Al2BiP [I-42d, No. 122] by derived from AMSET without the carriers' screening of phonons (r²SCAN's bands fitted to HSE06's, with spin-orbit coupling), and from the phonons' Boltzmann equation (r²SCAN+rVV10) => maximum n-type thermoelectric figure of merit at 900 K (κL scaled from 300 K) 0.413
CdSiN2 [Pna21] by derived from AMSET without the carriers' screening of phonons (r²SCAN's bands fitted to HSE06's, with spin-orbit coupling), and from the phonons' Boltzmann equation (r²SCAN) => maximum n-type thermoelectric figure of merit at 900 K (κL scaled from 300 K) 0.041
Mg4TeSe3 [R3m] by derived from AMSET without the carriers' screening of phonons (r²SCAN's bands fitted to HSE06's, with spin-orbit coupling), and from the phonons' Boltzmann equation (r²SCAN+rVV10) => maximum n-type thermoelectric figure of merit at 900 K (κL scaled from 300 K) 0.108
Y3AlS6 [Cmc21] by derived from AMSET without the carriers' screening of phonons (r²SCAN's bands fitted to HSE06's, with spin-orbit coupling), and from the phonons' Boltzmann equation (r²SCAN+rVV10) => maximum n-type thermoelectric figure of merit at 900 K (κL scaled from 300 K) 0.28
ScSb3Te6 [R-3m] by derived from AMSET without the carriers' screening of phonons (r²SCAN's bands fitted to HSE06's, with spin-orbit coupling), and from the phonons' Boltzmann equation (r²SCAN+rVV10) => maximum n-type thermoelectric figure of merit at 900 K (κL scaled from 300 K) 1.579
Zn2Te3O8 [C2/c] by derived from AMSET without the carriers' screening of phonons (r²SCAN's bands fitted to HSE06's, with spin-orbit coupling), and from the phonons' Boltzmann equation (r²SCAN) => maximum n-type thermoelectric figure of merit at 900 K (κL scaled from 300 K) 0.223
Cd2PI [I-42d, No. 122] by derived from AMSET without the carriers' screening of phonons (r²SCAN's bands fitted to HSE06's, with spin-orbit coupling), and from the phonons' Boltzmann equation (r²SCAN) => maximum n-type thermoelectric figure of merit at 900 K (κL scaled from 300 K) 0.684
Na3InO3 [P21/c], temperature: 300 by derived from AMSET without the carriers' screening of phonons (r²SCAN's bands fitted to HSE06's, with spin-orbit coupling), and from the phonons' Boltzmann equation (r²SCAN) => maximum n-type thermoelectric figure of merit at 900 K (κL scaled from 300 K) 0.1974
Bi2MgTe4 [R-3m, No. 166] by derived from AMSET without the carriers' screening of phonons (r²SCAN's bands fitted to HSE06's, with spin-orbit coupling), and from the phonons' Boltzmann equation (r²SCAN+rVV10) => maximum n-type thermoelectric figure of merit at 900 K (κL scaled from 300 K) 0.58
Bi3W2AsO12 [P1, No. 1] by derived from AMSET without the carriers' screening of phonons (r²SCAN's bands fitted to HSE06's, with spin-orbit coupling), and from the phonons' Boltzmann equation (r²SCAN) => maximum n-type thermoelectric figure of merit at 900 K (κL scaled from 300 K) 0.2
ZnO [F-43m] by derived from AMSET without the carriers' screening of phonons (r²SCAN's bands fitted to HSE06's, with spin-orbit coupling), and from the phonons' Boltzmann equation (r²SCAN) => maximum n-type thermoelectric figure of merit at 900 K (κL scaled from 300 K) 0.022
Y3GaS6 [Cmc21, No. 36] by derived from AMSET without the carriers' screening of phonons (r²SCAN's bands fitted to HSE06's, with spin-orbit coupling), and from the phonons' Boltzmann equation (r²SCAN+rVV10) => maximum n-type thermoelectric figure of merit at 900 K (κL scaled from 300 K) 0.383